Within r2SCAN meta-GGA, V₆GaAs (Pm-3) is found to have a plasma frequency of 3.38 eV, a square root of the mean-square Fermi velocity of 2.13 ×10⁵ m/s, a resistivity–mean free path product (ρλ) of 10.0 ×10⁻¹⁶ Ω m² and a degree of spin polarization of the current of -14 %.
Mg2ZrPd (Cmcm) was studied in r2SCAN meta-GGA, where its plasma frequency equals 3.11 eV, its square root of the mean-square Fermi velocity equals 3.54 ×10⁵ m/s, its resistivity–mean free path product (ρλ) equals 19.2 ×10⁻¹⁶ Ω m², its minimum plasma frequency equals 2.67 eV, its max. plasma freq. equals 3.44 eV and its ρλ product along the best axis equals 15.6 ×10⁻¹⁶ Ω m².
Within r2SCAN meta-GGA, Mg₃Cu₄Ge₂ (P-62m) is found to have a plasma frequency of 5.52 eV, a square root of the mean-square Fermi velocity of 7.19 ×10⁵ m/s, a resistivity–mean free path product (ρλ) of 12.5 ×10⁻¹⁶ Ω m², a minimum plasma frequency of 5.00 eV, a max. plasma freq. of 6.44 eV and a ρλ product along the best axis of 9.99 ×10⁻¹⁶ Ω m².
Within r2SCAN meta-GGA, La₃Ag₆In₅ (Immm) is found to have a plasma frequency of 3.33 eV, a square root of the mean-square Fermi velocity of 3.96 ×10⁵ m/s, a resistivity–mean free path product (ρλ) of 20.2 ×10⁻¹⁶ Ω m², a minimum plasma frequency of 3.04 eV, a max. plasma freq. of 3.68 eV and a ρλ product along the best axis of 16.8 ×10⁻¹⁶ Ω m².
Within r2SCAN meta-GGA, Nd₂Co₂Al (Immm) is found to have a plasma frequency of 3.31 eV, a square root of the mean-square Fermi velocity of 3.96 ×10⁵ m/s, a resistivity–mean free path product (ρλ) of 19.4 ×10⁻¹⁶ Ω m², a minimum plasma frequency of 2.63 eV, a max. plasma freq. of 3.87 eV and a ρλ product along the best axis of 14.3 ×10⁻¹⁶ Ω m².
AlSnSe₂ (I4/mcm) was studied in r2SCAN+rVV10, where its plasma frequency equals 3.61 eV, its square root of the mean-square Fermi velocity equals 6.66 ×10⁵ m/s, its resistivity–mean free path product (ρλ) equals 29.1 ×10⁻¹⁶ Ω m², its minimum plasma frequency equals 2.34 eV, its max. plasma freq. equals 5.31 eV and its ρλ product along the best axis equals 17.2 ×10⁻¹⁶ Ω m².
Within r2SCAN meta-GGA, Hf7B6C3 (Cmmm) is found to have a plasma frequency of 3.14 eV, a square root of the mean-square Fermi velocity of 4.82 ×10⁵ m/s, a resistivity–mean free path product (ρλ) of 25.7 ×10⁻¹⁶ Ω m², a minimum plasma frequency of 1.48 eV, a max. plasma freq. of 3.89 eV and a ρλ product along the best axis of 17.9 ×10⁻¹⁶ Ω m².
Within r2SCAN meta-GGA, AmMg₃P₃ (P6₃/mmc) is found to have a plasma frequency of 1.71 eV, a square root of the mean-square Fermi velocity of 2.31 ×10⁵ m/s, a resistivity–mean free path product (ρλ) of 45.2 ×10⁻¹⁶ Ω m², a minimum plasma frequency of 0.07 eV, a max. plasma freq. of 2.09 eV and a ρλ product along the best axis of 30.2 ×10⁻¹⁶ Ω m².
Within r2SCAN+rVV10, Sn₃Te (P4/mmm) is found to have a plasma frequency of 6.61 eV, a square root of the mean-square Fermi velocity of 11.5 ×10⁵ m/s, a resistivity–mean free path product (ρλ) of 13.9 ×10⁻¹⁶ Ω m², a minimum plasma frequency of 6.43 eV, a max. plasma freq. of 6.96 eV and a ρλ product along the best axis of 12.9 ×10⁻¹⁶ Ω m².
Within r2SCAN meta-GGA, Sc₃CuIn₃Si₂ (P-62m) is found to have a plasma frequency of 3.41 eV, a square root of the mean-square Fermi velocity of 4.32 ×10⁵ m/s, a resistivity–mean free path product (ρλ) of 18.8 ×10⁻¹⁶ Ω m², a minimum plasma frequency of 2.90 eV, a max. plasma freq. of 3.64 eV and a ρλ product along the best axis of 16.5 ×10⁻¹⁶ Ω m².
RuPd₃In₄ (P4/mmm) was studied in r2SCAN meta-GGA, where its plasma frequency equals 5.19 eV, its square root of the mean-square Fermi velocity equals 7.61 ×10⁵ m/s, its resistivity–mean free path product (ρλ) equals 14.4 ×10⁻¹⁶ Ω m², its minimum plasma frequency equals 4.12 eV, its max. plasma freq. equals 5.65 eV and its ρλ product along the best axis equals 12.1 ×10⁻¹⁶ Ω m².
TaNb₂In (Cmmm) was studied in r2SCAN meta-GGA, where its plasma frequency equals 5.43 eV, its square root of the mean-square Fermi velocity equals 5.10 ×10⁵ m/s, its resistivity–mean free path product (ρλ) equals 9.12 ×10⁻¹⁶ Ω m², its minimum plasma frequency equals 4.22 eV, its max. plasma freq. equals 6.12 eV and its ρλ product along the best axis equals 6.91 ×10⁻¹⁶ Ω m².
V₃Cr₃Si₂ (Pmm2) was studied in r2SCAN meta-GGA, where its plasma frequency equals 2.79 eV, its square root of the mean-square Fermi velocity equals 2.93 ×10⁵ m/s, its resistivity–mean free path product (ρλ) equals 19.1 ×10⁻¹⁶ Ω m², its minimum plasma frequency equals 2.24 eV, its max. plasma freq. equals 3.50 eV and its ρλ product along the best axis equals 12.3 ×10⁻¹⁶ Ω m².
Within r2SCAN meta-GGA, Pd₅CuBi₂ (Pmma) is found to have a plasma frequency of 3.69 eV, a square root of the mean-square Fermi velocity of 4.15 ×10⁵ m/s, a resistivity–mean free path product (ρλ) of 17.7 ×10⁻¹⁶ Ω m², a minimum plasma frequency of 3.14 eV, a max. plasma freq. of 4.19 eV and a ρλ product along the best axis of 15.8 ×10⁻¹⁶ Ω m².
Within r2SCAN meta-GGA, ScNi₂Ge₃ (I4/mmm) is found to have a plasma frequency of 4.25 eV, a square root of the mean-square Fermi velocity of 4.73 ×10⁵ m/s, a resistivity–mean free path product (ρλ) of 13.7 ×10⁻¹⁶ Ω m², a minimum plasma frequency of 3.65 eV, a max. plasma freq. of 4.52 eV and a ρλ product along the best axis of 12.0 ×10⁻¹⁶ Ω m².
Within r2SCAN meta-GGA, dicalcium ruthenate (Cmce) is found to have a plasma frequency of 2.56 eV, a square root of the mean-square Fermi velocity of 4.23 ×10⁵ m/s, a resistivity–mean free path product (ρλ) of 33.0 ×10⁻¹⁶ Ω m², a minimum plasma frequency of 0.40 eV, a max. plasma freq. of 3.13 eV and a ρλ product along the best axis of 22.1 ×10⁻¹⁶ Ω m².
CaRh₂In (Fm-3m) was studied in r2SCAN meta-GGA, where its plasma frequency equals 5.03 eV, its square root of the mean-square Fermi velocity equals 6.03 ×10⁵ m/s and its resistivity–mean free path product (ρλ) equals 12.0 ×10⁻¹⁶ Ω m².
Ta₅Nb₄Rh₂ (C2/m) was studied in r2SCAN meta-GGA, where its plasma frequency equals 4.18 eV, its square root of the mean-square Fermi velocity equals 4.70 ×10⁵ m/s, its resistivity–mean free path product (ρλ) equals 14.5 ×10⁻¹⁶ Ω m², its minimum plasma frequency equals 3.43 eV, its max. plasma freq. equals 4.55 eV and its ρλ product along the best axis equals 12.5 ×10⁻¹⁶ Ω m².
Within r2SCAN meta-GGA, Mg₅Au₂Sn₂ (Cmce) is found to have a plasma frequency of 4.30 eV, a square root of the mean-square Fermi velocity of 7.07 ×10⁵ m/s, a resistivity–mean free path product (ρλ) of 20.2 ×10⁻¹⁶ Ω m², a minimum plasma frequency of 3.79 eV, a max. plasma freq. of 4.84 eV and a ρλ product along the best axis of 16.3 ×10⁻¹⁶ Ω m².
Within r2SCAN meta-GGA, Cs3Ca4F12 (Im-3m) is found to have a plasma frequency of 0.56 eV, a square root of the mean-square Fermi velocity of 0.48 ×10⁵ m/s, a resistivity–mean free path product (ρλ) of 80.0 ×10⁻¹⁶ Ω m² and a degree of spin polarization of the current of -100 %.
Within r2SCAN meta-GGA, Cu₂Al₅ (C2/c) is found to have a plasma frequency of 5.54 eV, a square root of the mean-square Fermi velocity of 8.71 ×10⁵ m/s, a resistivity–mean free path product (ρλ) of 15.0 ×10⁻¹⁶ Ω m², a minimum plasma frequency of 4.62 eV, a max. plasma freq. of 6.55 eV and a ρλ product along the best axis of 11.3 ×10⁻¹⁶ Ω m².
Within r2SCAN meta-GGA, ordered Hf₀.₁₂₅Zr₀.₇₅Ti₀.₁₂₅ (Amm2) is found to have a plasma frequency of 3.66 eV, a square root of the mean-square Fermi velocity of 3.97 ×10⁵ m/s, a resistivity–mean free path product (ρλ) of 15.6 ×10⁻¹⁶ Ω m², a minimum plasma frequency of 3.64 eV, a max. plasma freq. of 3.69 eV and a ρλ product along the best axis of 13.7 ×10⁻¹⁶ Ω m².
Within r2SCAN meta-GGA, SrAgZn (P-6m2) is found to have a plasma frequency of 5.58 eV, a square root of the mean-square Fermi velocity of 7.30 ×10⁵ m/s, a resistivity–mean free path product (ρλ) of 13.3 ×10⁻¹⁶ Ω m², a minimum plasma frequency of 4.54 eV, a max. plasma freq. of 6.03 eV and a ρλ product along the best axis of 12.0 ×10⁻¹⁶ Ω m².
one-dimensional long-period superstructure PdCu₃ (P4/mmm) was studied in r2SCAN meta-GGA, where its plasma frequency equals 5.73 eV, its square root of the mean-square Fermi velocity equals 7.72 ×10⁵ m/s, its resistivity–mean free path product (ρλ) equals 12.5 ×10⁻¹⁶ Ω m², its minimum plasma frequency equals 5.54 eV, its max. plasma freq. equals 5.83 eV and its ρλ product along the best axis equals 11.8 ×10⁻¹⁶ Ω m².